atomic F adsorbed on GaN(0001), with three Cl for every four top Ga atoms (coverage 0.95 per nm², reacted: on 1 Ga, Cl came loose from the slab, and in the surface 5 Ga-Cl bonds opened and 3 Ga-Cl bonds formed) was studied in rev-vdW-DF2//r2SCAN+rVV10 (remark: not checked against measurements; the slab has an unscreened polarization field; other products may be lower), where its reactive adsorption energy from the gas (negative if exothermic) equals -2.84 eV.
acetylacetone (enol) adsorbed on bare monoclinic HfO2(001) (coverage 0.95 per nm², reacted: split into C5H7O2 (on Hf) and H (on O), 1 O-H bond opened) was studied in ωB97M-V//r2SCAN+rVV10 (remark: the surface is metastable, as it has a lower form; other products may be lower), where its reactive adsorption energy from the gas (negative if exothermic) equals -4.28 eV.
Within RPBE-D3//r2SCAN+rVV10, AlMe2(OiPr) adsorbed on bare α-Al2O3(0001) (coverage 0.73 per nm², reacted: split into AlC4H10O (on Al and O) and CH3 (on Al), 1 Al-C bond opened) (remark: not checked against measurements; counts from the monomer, though the vapour can be largely dimers; other products may be lower) is found to have a reactive adsorption energy from the gas (negative if exothermic) of -4.53 eV.
Within rev-vdW-DF2//r2SCAN+rVV10, Si2H6 adsorbed on the clean β-Ga2O3(010) surface (coverage 0.73 per nm², reacted: split into Si2H5 (on O) and H (on Ga), 1 Si-H bond opened) (remark: not checked against measurements; the surface is metastable, as it has a lower form; other products may be lower) is found to have a reactive adsorption energy from the gas (negative if exothermic) of -2.43 eV.
hexafluoroacetylacetone (enol) adsorbed on bare TiN(100) (coverage 0.86 per nm², reacted: split into C5H2O2F5 (on Ti) and F (on Ti), 1 C-F bond opened) was studied in rev-vdW-DF2 (remark: the same calculation in r2SCAN+rVV10 missed its lab check; other products may be lower), where its reactive adsorption energy from the gas (negative if exothermic) equals -3.59 eV.
Within vdW-DF2, iPrOH adsorbed on bare Ti(0001) (coverage 0.84 per nm², reacted: split into C3H7O (on Ti) and H (on Ti), 1 O-H bond opened) (remark: the same calculation in r2SCAN+rVV10 missed its lab check; other products may be lower) is found to have a reactive adsorption energy from the gas (negative if exothermic) of -3.59 eV.
SiCl4 adsorbed on fluorinated bixbyite In2O3(111), with 3.4 bridging F per nm² (coverage 0.56 per nm², reacted: split into SiCl3 (on In and O) and Cl (on In), 1 Si-Cl bond opened) was studied in HSE06-D3//r2SCAN+rVV10 (remark: not checked against measurements; other products may be lower), where its reactive adsorption energy from the gas (negative if exothermic) equals -2.07 eV.
NF3 adsorbed on Si-CH3-terminated a-SiO2 (4.1 Si-CH3 nm⁻²) (coverage 0.69 per nm², reacted: split into CH3NF2 (with CH3 from the surface, unbound) and F (on Si), 1 F-N bond opened) was studied in RPBE-D3//r2SCAN+rVV10 (remark: not checked against measurements; one small patch, and a learned potential made the glass; other products may be lower), where its reactive adsorption energy from the gas (negative if exothermic) equals -3.11 eV.
HI on the 0.25 ML hcp-O (2×2) precovered Ru(0001) surface (coverage 0.99 per nm², reacted: split into I (on Ru) and H (on Ru), 1 I-H bond opened) was studied in rev-vdW-DF2 (remark: not checked against measurements; other products may be lower), where its reactive adsorption energy from the gas (negative if exothermic) equals -2.18 eV.
Within r2SCAN+rVV10, Hf(NMe2)4 adsorbed on W(110), with half a layer of O in threefold hollows (2×1) (coverage 0.88 per nm², reacted: split into HfC6H18N3 (on O and W) and C2H6N (on W), 1 Hf-N bond opened) (remark: not checked against measurements; other products may be lower) is found to have a reactive adsorption energy from the gas (negative if exothermic) of -3.30 eV.
H2O2 adsorbed on Si(111)-(1×1)-H with monolayer H termination of the top Si atoms (coverage 0.87 per nm², reacted: split into 2 × OH (on Si), 1 O-O bond opened) was studied in RPBE-D3//r2SCAN+rVV10 (remark: not checked against measurements; other products may be lower), where its reactive adsorption energy from the gas (negative if exothermic) equals -3.72 eV.
Within HSE06-D3//r2SCAN+rVV10, ZnEt2 adsorbed on bare Si0.5Ge0.5(100), with buckled dimers (p(2×2)) (coverage 0.82 per nm², reacted: split into ZnC2H5 (on Ge) and C2H5 (on Si), 1 Zn-C bond opened) (remark: the same calculation in r2SCAN+rVV10 missed its lab check; one random arrangement of the alloy; other products may be lower) is found to have a reactive adsorption energy from the gas (negative if exothermic) of -2.98 eV.
Within rev-vdW-DF2//r2SCAN+rVV10, XeF2 on hydroxylated wurtzite ZnO (10-10) with 3.0 on-top OH, 3.0 bridging OH and 3.0 co-adsorbed H2O molecules per nm² (coverage 0.75 per nm², reacted: split into Xe (unbound) and 2 × F (on Zn), 2 Xe-F bonds opened) (remark: not checked against measurements; other products may be lower) is found to have a reactive adsorption energy from the gas (negative if exothermic) of -1.44 eV.
AlEt3 adsorbed on β-Si3N4(0001) with 6.0 F and 6.0 NH per nm² (coverage 0.67 per nm², reacted: split into AlC4H10F (with F from the surface, on F) and C2H5 (on Si), 1 Al-C bond opened) was studied in rev-vdW-DF2//r2SCAN+rVV10 (remark: not checked against measurements; counts from the monomer, though the vapour can be largely dimers; other products may be lower), where its reactive adsorption energy from the gas (negative if exothermic) equals -1.19 eV.
H2S adsorbed on bare IrO2(110) (coverage 0.83 per nm², reacted: split into SH (on Ir) and H (on O), 1 S-H bond opened) was studied in r2SCAN+rVV10 (remark: this method missed its lab check; the thin slab distorts; other products may be lower), where its reactive adsorption energy from the gas (negative if exothermic) equals -2.99 eV.
Within RPBE-D3//r2SCAN+rVV10, MeCHO adsorbed on amorphous Si2N2O with 1.7 NH2, 3.4 OH and 3.4 NH per nm² (coverage 0.85 per nm², reacted: C2H6NO (with NH2 from the surface, on Si)) (remark: not checked against measurements; one small patch, and a learned potential made the glass; the surface is metastable, as it has a lower form; other products may be lower) is found to have a reactive adsorption energy from the gas (negative if exothermic) of -0.97 eV.
SiMe3Cl adsorbed on bare α-MoO3(010) (coverage 0.77 per nm², reacted: split into SiC2H6Cl (on O) and CH3O (with O from the surface, unbound), 1 Si-C bond opened) was studied in HSE06-D3//r2SCAN+rVV10 (remark: not checked against measurements; other products may be lower), where its reactive adsorption energy from the gas (negative if exothermic) equals -0.78 eV.
Within r2SCAN+rVV10, ClF3 adsorbed at the bare (100) face of cubic TaN, distorted (coverage 0.65 per nm², reacted: split into Cl (on Ta) and 3 × F (on Ta), 3 Cl-F bonds opened) (remark: this method missed its lab check; the thin slab distorts; the surface is metastable, as it has a lower form) is found to have a reactive adsorption energy from the gas (negative if exothermic) of -15.83 eV.
Within HSE06-D3//r2SCAN+rVV10, H2S adsorbed at bare 4H-SiC (11-20) (coverage 0.93 per nm², reacted: split into SH (on Si) and H (on C), 1 S-H bond opened) (remark: the same calculation in r2SCAN+rVV10 missed its lab check; other products may be lower) is found to have a reactive adsorption energy from the gas (negative if exothermic) of -3.22 eV.
AlN(0001) with NH2 on three of every four top Al atoms and NH3 on the fourth, with adsorbed CO2 (coverage 1.00 per nm², reacted: CH2NO2 (with NH2 from the surface, on Al)) was studied in HSE06-D3//r2SCAN+rVV10 (remark: not checked against measurements; the slab has an unscreened polarization field; other products may be lower), where its reactive adsorption energy from the gas (negative if exothermic) equals -1.01 eV.
ClF adsorbed on the clean Cu(111) surface (coverage 1.14 per nm², reacted: split into F (on Cu) and Cl (on Cu), 1 Cl-F bond opened) was studied in r2SCAN+rVV10 (remark: this method missed its lab check), where its reactive adsorption energy from the gas (negative if exothermic) equals -4.93 eV.
Within RPBE-D3//r2SCAN+rVV10, H2O2 adsorbed on bare monoclinic ZrO2(-111) (coverage 0.75 per nm², reacted: split into O2H (on Zr) and H (on O), 1 O-H bond opened) (remark: other products may be lower) is found to have a reactive adsorption energy from the gas (negative if exothermic) of -1.52 eV.
CH2 adsorbed on Ir(111)-(2×2)-O with 0.25 ML O in fcc hollows (coverage 0.98 per nm², reacted: split into CH (on Ir and O) and H (on Ir), 1 C-H bond opened) was studied in RPBE (remark: not checked against measurements; other products may be lower), where its reactive adsorption energy from the gas (negative if exothermic) equals -4.20 eV.
GeCl4 on unpassivated C54-TiSi2(001) (coverage 0.64 per nm², reacted: split into Ge (on Si) and 4 × Cl (on Ti), 4 Ge-Cl bonds opened) was studied in rev-vdW-DF2 (remark: not checked against measurements; the thin slab distorts; the surface is metastable, as it has a lower form), where its reactive adsorption energy from the gas (negative if exothermic) equals -6.61 eV.
H3SiNMe2 adsorbed on the clean Rh(111) surface (coverage 1.01 per nm², reacted: split into SiC2H6N (on Rh) and 3 × H (on Rh), 3 Si-H bonds opened) was studied in rev-vdW-DF2 (remark: the same calculation in r2SCAN+rVV10 missed its lab check), where its reactive adsorption energy from the gas (negative if exothermic) equals -4.06 eV.
Within vdW-DF2, C2H5SH(ads) on clean Ta(110) (coverage 0.81 per nm², reacted: split into C2H5S (on Ta) and H (on Ta), 1 S-H bond opened) (remark: the same calculation in r2SCAN+rVV10 missed its lab check; other products may be lower) is found to have a reactive adsorption energy from the gas (negative if exothermic) of -3.29 eV.
Si2H6 on bare TiO2 anatase (101) (coverage 0.86 per nm², reacted: split into SiH2 (on O) and SiH4 (unbound), 1 Si-H and 1 Si-Si bonds opened and 1 Si-H bond formed) was studied in r2SCAN+rVV10 (remark: not checked against measurements; electrons probably enter the slab's conduction band, so it's sensitive to the cell and method; other products may be lower), where its reactive adsorption energy from the gas (negative if exothermic) equals -1.70 eV.
SiH4 adsorbed on the clean Ni(100) surface (coverage 1.04 per nm², reacted: split into SiH (on Ni) and 3 × H (on Ni), 3 Si-H bonds opened) was studied in r2SCAN+rVV10 (remark: this method missed its lab check), where its reactive adsorption energy from the gas (negative if exothermic) equals -3.45 eV.